Calculated properties

formula; symmetry; case; functional; remark; result
RuSi; Pm-3m; Fe(Si); r²SCAN; not checked against measurements; defect formation energy of dissolved Fe, chemical potentials fixed by bulk Fe and bulk Si 0.61 eV
Ta2N; P-31m; Ge(i); r²SCAN; "not checked against measurements; a lower, disordered structure isn't counted; it pushes an atom of N off its site"; E_sol(Ge) vs. bulk Ge 5.30 eV